First-principles data

## VSi2 [#180], C dopant on a Si site
PBEsol results
remark: not checked against measurements
formation energy above that of the most favorable C site, at the Si-rich extreme where the formation energy of a native defect falls to zero: 2.12 eV

## Al3V [#139], C–vacancy complex (C_i–Vac_Al), Al vacancy at Wyckoff 2b, D0_22 structure
r2SCAN results
remark: not checked against measurements
formation energy above that of the most favorable C site, at the Al-rich extreme where the formation energy of a native defect falls to zero: 1.40 eV
formation energy above that of the most favorable C site, at the V-rich extreme where the formation energy of a native defect falls to zero: 0.60 eV
formation energy relative to the most stable C site, at the midpoint of the chemical potential range: 1.00 eV